Simulation summary

tetragonal U$_2$Co$_2$Sn (P4/mbm, tetragonal), (100) surface, 7.2 Å thick film
functional: DFT (PBEsol)
net magnetization: 0.59 Bohr magnetons per atom

hexagonal Sc$_4$InC$_2$S (P$\bar{6}$m2, hexagonal)
functional: PET-OMat-S (machine-learned potential)
ΔE$_f$: -0.97 eV/atom

monoclinic SrAuO$_2$ (C2/m, monoclinic), neutral O vacancy (VO) (4-fold site), pure-element reservoirs, 24-atom supercell
functional: DFT (PBEsol)
formation enthalpy: 1.96 eV

trigonal Ti$_5$NbC$_2$N$_4$ (P3m1, trigonal), neutral Ti vacancy (VTi) (site 5 of 5), 48-atom host supercell
functional: DFT (r2SCAN)
average nearest-neighbor outward relaxation at the defect site: 0.082 Å
maximum displacement of a host atom from its unrelaxed position: 0.119 Å

tetragonal ordered Ag$_3$In$_{0.5}$Al$_{0.5}$ (P4/mmm, tetragonal)
functional: DFT (r2SCAN)
mean density of states in a window of roughly ±0.4 eV centred on E$_F$: 0.300 states/eV per atom

Ga4TeSe2S (Pm)
functional: DFT-LDA
CBM effective mass: 0.16 m₀

rhombohedral GeSi$_5$ (R32, rhombohedral), (0001) surface, slab thickness 12.7 Å, H-passivated
functional: DFT (r2SCAN)
EA: 3.68 eV

orthorhombic BaSrCa$_2$Zn$_2$N$_4$ (Amm2, orthorhombic)
functional: DFT (r2SCAN)
cell volume per atom: 18.7 Å³/atom

argutite (germanium(IV) oxide), Se-for-Ge substitution (SeGe), 12.5% Se substitution
functional: mTASK
computed largest energy gap near the Fermi level: 2.592 eV
computed HOMO-LUMO gap: 2.592 eV
observed: undoped GeO2 (rutile, P42/mnm): band gap = 4.68 eV

rhombohedral Sr$_2$AsCl (R$\bar{3}$m, rhombohedral), (11$\bar{2}$0) surface, 11.1 Å thick film
functional: DFT (r2SCAN)
valence band maximum below the vacuum level: 3.53 eV

CaC12 (P6/mmm)
functional: r2SCAN+D3(BJ)
lattice constant a: 4.291 Å
mass per unit volume: 2.503 g/cm3
nearest-neighbor distance averaged over all atoms: 1.524 Å

tetragonal HgP$_2$ (P4$_3$2$_1$2, tetragonal), (001) surface, 19.6 Å thick film
functional: HISS
computed bandgap energy: 2.19 eV

orthorhombic SrMgZn$_2$F$_8$ (Cmmm, orthorhombic)
functional: r2SCAN+D3(BJ)
CBM effective mass: 0.53 m₀

C15 NbCr2 (Fd-3m), Hf substituting for Nb, 1 in 8
functional: DFT (PBEsol)
mean density of states in a window of roughly ±0.4 eV centred on E$_F$: 1.048 states/eV per atom

TaNb14Ir (Cmmm)
functional: optPBE-vdW
mean density of states in a window of roughly ±0.4 eV centred on E$_F$: 1.187 states/eV per atom

monoclinic InGa$_3$Te$_2$Se$_2$ (Cm, monoclinic)
functional: rev-vdW-DF2
cell volume per atom: 29.2 Å³/atom

cubic MnPdCu$_4$ (F$\bar{4}$3m, cubic), neutral Cu vacancy (VCu), 24-atom host supercell
functional: hybrid DFT (HSE06)
mean density of states in a window of roughly ±0.4 eV centred on E$_F$: 0.275 states/eV per atom
near-E$_F$ spin polarization: -9.83 %
total spin moment per cell: 18.57 μB
max. atomic spin moment m$_s$: 4.541 μB

trigonal Cd$_4$Zn$_4$S$_5$Te$_3$ (P3m1, trigonal)
functional: hybrid DFT (HSE06)
remark: doubtful
computed largest energy gap near the Fermi level: 0.630 eV

trigonal Fe$_2$Ga$_2$S$_5$ (P$\bar{3}$m1, trigonal), two-dimensional crystal, 1-layer-thick film
functional: v2-sregTM
remark: not the ground state
valence band maximum below the vacuum level: 4.35 eV

PtB (Fmmm)
functional: DFT (r2SCAN)
lattice constant a: 5.399 Å
b-axis lattice constant: 5.400 Å
unit-cell parameter c: 7.522 Å
mass per unit volume: 12.47 g/cm3
nearest-neighbor distance averaged over all atoms: 1.936 Å
Pt–neighbour distance averaged over the 4 closest atoms: 2.168 Å
observed: PtB (hexagonal, P63/mmc): density = 17.25 g/cm³ (theoretical density)

1T-Li$_2$NiO$_2$, (0001) surface, 9.9 Å thick film
functional: DFT (PBEsol)
EA: 1.22 eV

rhombohedral Y$_4$Zn$_3$Al (R$\bar{3}$m, rhombohedral), (10$\bar{1}$0) surface, 5.8 Å thick film
functional: DFT-LDA
electron work function: 2.78 eV

tetragonal ordered In$_{0.5}$Ga$_{0.5}$Ag$_3$ (P4/mmm, tetragonal)
functional: PET-MAD-S 1.6 (machine-learned potential)
cell volume per atom: 17.7 Å³/atom

triclinic RbSbF$_3$Br (P$\bar{1}$, triclinic), (010) surface, 6.8 Å thick film
functional: hybrid DFT (HSE06)
valence band maximum below the vacuum level: 6.73 eV